Relaxed structures from a DFT study of these cases:
- the reaction C3H3N2* + H* → imidazole at a full inhibitor layer of imidazole (bound by imidazole + OH* → C3H3N2* + H2O; 3.3 per nm²) on amorphous HfO2 with 6.7 OH per nm²
- the reaction imidazole* → imidazole at a full inhibitor layer of imidazole (bound by imidazole + OH* → C3H3N2* + H2O; 3.3 per nm²) on amorphous HfO2 with 6.7 OH per nm²

They can include metastable forms and reference structures, such as a clean host or a free molecule. Learned potentials proposed many of the starting structures, and made any amorphous part.

A slab (C12H22Hf28N8O59), relaxed in r2SCAN+rVV10 with the first 49 atoms held:
129
Lattice="11.0452 0 0 -0.3012 10.8186 0 0 0 30" pbc="T T F"
H 3.936 6.808 6
O 4.147 7.473 6.655
H 0.503 1.544 7.021
H 2.618 3.776 7.005
O 1.034 0.885 7.479
O 1.971 3.436 7.627
H 6.892 8.544 7.691
O 1.544 9.102 7.87
O 9.528 8.735 8.066
Hf 3.057 7.979 8.209
H 4.377 10.627 8.22
O 2.018 6.307 8.3
O 4.565 9.685 8.312
O 6.901 8.257 8.61
Hf -0.088 9.996 8.559
O 10.165 4.413 8.75
Hf 2.333 1.742 8.914
O 4.261 1.958 8.916
Hf 1.026 4.792 8.981
H 6.879 6.044 8.958
O 9.872 0.572 9.287
O 6.962 5.309 9.578
O 7.571 2.533 9.751
Hf 8.725 8.243 9.782
O 1.72 0.124 9.932
Hf 5.617 9.168 10.042
O 1.548 3.061 10.13
Hf 8.717 4.309 10.109
O 3.958 7.954 10.117
Hf 5.618 2.347 10.356
O 9.403 6.454 10.389
O 10.53 9.066 10.431
O 5.564 0.263 10.567
Hf 8.797 1.012 10.78
O 7.66 9.826 10.836
O 0.983 5.385 10.872
O 5.046 4.194 10.951
O 6.887 7.56 10.973
O 9.74 2.813 11.216
Hf 6.206 5.764 11.69
O 1.466 8.172 11.661
Hf 0.733 10.249 11.7
Hf -0.152 6.857 11.828
Hf 0.517 3.438 11.92
O 7.726 4.499 11.956
O 4.279 2.079 12.061
O 6.846 1.814 12.203
Hf 3.387 7.977 12.179
O 5.192 9.052 12.168
O 9.933 0.177 12.276
O 0.976 1.472 12.335
O 4.187 6.126 12.343
O 10.276 5.027 12.575
O 2.795 10.199 12.572
Hf 5.149 0.302 12.661
Hf 7.384 8.692 12.75
Hf 4.056 3.981 12.839
O 9.404 8.108 12.801
O 2.086 3.938 13.12
O 6.788 6.87 13.451
O 6.694 10.449 13.511
Hf 7.477 3.143 13.571
O 5.82 4.341 13.655
O 0.432 9.909 13.713
O 0.41 6.84 13.879
Hf 10.763 1.064 13.981
O -0.05 3.145 14.181
O 3.028 8.122 14.246
O 8.844 1.762 14.332
O 4.451 0.025 14.622
Hf 10.301 5.139 14.556
Hf 10.169 8.605 14.749
O 8.321 4.713 14.823
Hf 2.213 10.063 14.753
O 6.461 1.882 14.917
O 3.88 2.762 14.905
O 7.915 8.715 14.893
O 1.557 1.219 15.047
H 5.734 5.077 14.955
O 3.269 5.185 14.96
Hf 1.898 3.306 15.076
Hf 7.894 0.147 15.169
Hf 7.563 6.617 15.327
Hf 1.966 6.807 15.398
O 9.606 10.517 15.37
O 9.566 6.81 15.576
O 0.816 4.995 15.8
O 0.969 8.62 15.814
O 5.835 5.561 15.868
Hf 4.886 1.429 15.981
O 6.542 0.161 16.714
Hf 4.092 5.012 16.821
N 2.823 10.762 16.946
O 2.587 3.529 17.143
H 7.342 3.73 17.051
O 2.962 6.577 17.095
H 5.452 7.799 17.323
H 1.333 1.04 17.429
N 7.507 7.26 17.438
H 4.376 9.35 17.359
H 6.291 10.387 17.52
N 5.351 3.141 17.585
C 6.721 3.154 17.723
H 1.865 3.891 17.673
C 6.43 8.021 17.73
C 3.516 9.872 17.741
C 2.092 0.367 17.782
H 9.554 7.496 18.056
C 8.547 7.878 18.107
N 6.687 9.064 18.512
C 4.934 2.263 18.598
N 7.18 2.403 18.705
H 3.887 2.087 18.797
C 8.038 8.968 18.762
N 4.674 5.701 18.986
N 3.037 9.729 18.957
C 1.937 10.557 18.983
H 3.283 7.337 19.062
C 6.064 1.832 19.253
H 8.547 9.691 19.381
C 4.122 6.81 19.478
H 6.408 4.583 19.624
C 5.767 5.43 19.792
H 1.313 10.637 19.861
H 6.128 1.13 20.07
N 4.812 7.242 20.536
C 5.87 6.391 20.75
H 4.64 8.136 20.968
H 6.589 6.544 21.534

A slab (C9H18Hf28N6O59), relaxed in r2SCAN+rVV10 with the first 49 atoms held:
120
Lattice="11.0452 0 0 -0.3012 10.8186 0 0 0 30" pbc="T T F"
H 3.936 6.808 6
O 4.147 7.473 6.655
H 0.503 1.544 7.021
H 2.618 3.776 7.005
O 1.034 0.885 7.479
O 1.971 3.436 7.627
H 6.892 8.544 7.691
O 1.544 9.102 7.87
O 9.528 8.735 8.066
Hf 3.057 7.979 8.209
H 4.377 10.627 8.22
O 2.018 6.307 8.3
O 4.565 9.685 8.312
O 6.901 8.257 8.61
Hf -0.088 9.996 8.559
O 10.165 4.413 8.75
Hf 2.333 1.742 8.914
O 4.261 1.958 8.916
Hf 1.026 4.792 8.981
H 6.879 6.044 8.958
O 9.872 0.572 9.287
O 6.962 5.309 9.578
O 7.571 2.533 9.751
Hf 8.725 8.243 9.782
O 1.72 0.124 9.932
Hf 5.617 9.168 10.042
O 1.548 3.061 10.13
Hf 8.717 4.309 10.109
O 3.958 7.954 10.117
Hf 5.618 2.347 10.356
O 9.403 6.454 10.389
O 10.53 9.066 10.431
O 5.564 0.263 10.567
Hf 8.797 1.012 10.78
O 7.66 9.826 10.836
O 0.983 5.385 10.872
O 5.046 4.194 10.951
O 6.887 7.56 10.973
O 9.74 2.813 11.216
Hf 6.206 5.764 11.69
O 1.466 8.172 11.661
Hf 0.733 10.249 11.7
Hf -0.152 6.857 11.828
Hf 0.517 3.438 11.92
O 7.726 4.499 11.956
O 4.279 2.079 12.061
O 6.846 1.814 12.203
Hf 3.387 7.977 12.179
O 5.192 9.052 12.168
O 9.909 0.181 12.29
O 0.961 1.467 12.345
O 4.198 6.135 12.34
O 10.291 5.036 12.589
O 2.786 10.195 12.559
Hf 5.155 0.311 12.668
Hf 7.398 8.727 12.737
Hf 4.048 3.972 12.845
O 9.402 8.112 12.833
O 2.087 3.918 13.126
O 6.846 6.862 13.408
O 6.686 10.449 13.519
Hf 7.524 3.126 13.552
O 5.846 4.366 13.6
O 0.424 9.906 13.72
O 0.4 6.852 13.915
Hf 10.751 1.059 14.005
O -0.048 3.155 14.192
O 3.022 8.129 14.257
O 8.859 1.778 14.376
O 4.431 0.067 14.593
Hf 10.326 5.155 14.578
H 5.798 5.013 14.7
Hf 2.22 10.071 14.741
O 6.449 1.94 14.842
O 8.333 4.746 14.779
Hf 10.18 8.598 14.785
O 3.293 5.244 14.894
O 7.855 8.687 14.943
O 3.909 2.822 14.95
O 1.545 1.217 15.076
Hf 1.923 3.275 15.098
Hf 7.847 0.159 15.213
Hf 7.532 6.624 15.241
O 9.59 10.488 15.393
Hf 1.986 6.811 15.458
O 5.874 5.55 15.681
O 9.529 6.821 15.669
O 0.844 5.005 15.812
O 0.973 8.619 15.839
Hf 5.003 1.368 16.023
O 6.525 0.166 16.658
Hf 4.19 4.979 16.675
H 7.382 3.605 16.932
N 2.876 10.706 16.896
H 4.444 9.263 17.04
O 2.611 3.569 17.14
O 3.018 6.468 17.137
H 1.509 1.023 17.641
N 5.385 3.142 17.56
H 1.915 4.046 17.611
C 3.665 9.798 17.562
C 6.758 3.17 17.701
H 7.707 5.64 17.781
C 2.292 0.324 17.876
C 7.021 6.447 18.001
N 5.664 6.217 18.21
C 7.322 7.743 18.34
H 8.252 8.286 18.338
C 4.965 2.435 18.696
C 5.184 7.346 18.692
N 7.21 2.589 18.79
N 6.147 8.288 18.78
N 3.386 9.669 18.842
H 3.918 2.271 18.897
H 4.154 7.56 18.92
H 5.96 9.26 18.992
C 2.319 10.515 19.044
C 6.088 2.117 19.417
H 1.861 10.617 20.015
H 6.147 1.579 20.352

A slab (C9H18Hf28N6O59), relaxed in r2SCAN+rVV10 with the first 49 atoms held:
120
Lattice="11.0452 0 0 -0.3012 10.8186 0 0 0 30" pbc="T T F"
H 3.936 6.808 6
O 4.147 7.473 6.655
H 0.503 1.544 7.021
H 2.618 3.776 7.005
O 1.034 0.885 7.479
O 1.971 3.436 7.627
H 6.892 8.544 7.691
O 1.544 9.102 7.87
O 9.528 8.735 8.066
Hf 3.057 7.979 8.209
H 4.377 10.627 8.22
O 2.018 6.307 8.3
O 4.565 9.685 8.312
O 6.901 8.257 8.61
Hf -0.088 9.996 8.559
O 10.165 4.413 8.75
Hf 2.333 1.742 8.914
O 4.261 1.958 8.916
Hf 1.026 4.792 8.981
H 6.879 6.044 8.958
O 9.872 0.572 9.287
O 6.962 5.309 9.578
O 7.571 2.533 9.751
Hf 8.725 8.243 9.782
O 1.72 0.124 9.932
Hf 5.617 9.168 10.042
O 1.548 3.061 10.13
Hf 8.717 4.309 10.109
O 3.958 7.954 10.117
Hf 5.618 2.347 10.356
O 9.403 6.454 10.389
O 10.53 9.066 10.431
O 5.564 0.263 10.567
Hf 8.797 1.012 10.78
O 7.66 9.826 10.836
O 0.983 5.385 10.872
O 5.046 4.194 10.951
O 6.887 7.56 10.973
O 9.74 2.813 11.216
Hf 6.206 5.764 11.69
O 1.466 8.172 11.661
Hf 0.733 10.249 11.7
Hf -0.152 6.857 11.828
Hf 0.517 3.438 11.92
O 7.726 4.499 11.956
O 4.279 2.079 12.061
O 6.846 1.814 12.203
Hf 3.387 7.977 12.179
O 5.192 9.052 12.168
O 9.919 0.155 12.279
O 0.949 1.453 12.325
O 4.176 6.121 12.307
O 10.294 5.024 12.579
O 2.809 10.191 12.572
Hf 5.145 0.307 12.657
Hf 4.021 4.032 12.774
O 9.399 8.092 12.788
Hf 7.376 8.688 12.751
O 2.099 3.748 13.131
O 6.761 6.863 13.452
O 6.675 10.444 13.522
Hf 7.475 3.12 13.596
O 5.778 4.265 13.631
O 0.446 9.906 13.715
O 0.403 6.856 13.883
Hf 10.76 1.05 13.978
O -0.082 3.14 14.212
O 8.844 1.732 14.299
O 3.043 8.124 14.254
O 4.434 0.154 14.611
Hf 10.284 5.155 14.562
Hf 10.182 8.582 14.731
O 8.308 4.721 14.798
O 3.219 5.173 14.774
Hf 2.236 10.065 14.752
H 5.818 4.972 14.87
O 7.917 8.708 14.867
O 6.507 1.882 15.028
O 1.563 1.209 15.053
Hf 1.849 3.271 15.129
Hf 7.904 0.128 15.169
O 3.896 2.861 15.319
Hf 7.537 6.633 15.349
Hf 1.978 6.821 15.447
O 9.612 10.496 15.37
O 9.544 6.824 15.605
O 0.809 5.028 15.78
O 5.876 5.463 15.791
O 0.976 8.603 15.816
Hf 4.945 1.357 16.126
Hf 4.088 4.826 16.549
O 6.58 0.019 16.736
N 2.93 10.631 16.903
O 3.082 6.403 17.046
O 2.416 3.604 17.193
H 4.388 9.045 17.155
H 7.301 3.922 17.42
N 7.237 7.238 17.438
H 8.539 8.942 17.378
H 1.54 0.992 17.54
C 3.572 9.604 17.593
H 6.42 10.33 17.571
H 1.762 4.142 17.655
C 2.238 0.217 17.799
N 5.282 3.314 17.776
C 7.683 8.462 17.832
C 6.639 3.242 17.937
H 5.688 6.032 18.342
C 6.188 6.988 18.309
C 4.802 2.246 18.549
H 3.747 2.117 18.737
N 7.051 2.265 18.726
N 6.983 9.017 18.808
N 3.089 9.378 18.788
C 2.057 10.276 18.926
C 5.907 1.633 19.116
C 6.037 8.068 19.13
H 5.931 0.762 19.755
H 1.462 10.312 19.825
H 5.298 8.235 19.895
